Calculated properties

1. M-phase (P21/c) ZrO2 (001) film with 6 layers of metal ions and vacuum on both sides, 1 Mg_Zr and 1 V_O in a bare 2×1 cell of 54 Å², dopants in the first subsurface cation layer: r²SCAN on r²SCAN+rVV10 geometries (remark: not checked against measurements) energy of solution of Mg from B1 MgO, releasing monoclinic ZrO2 0.921 eV per Mg, Δ(E_vac,near − E_vac,far) on doping (faces near to and far from the dopants) -0.12 eV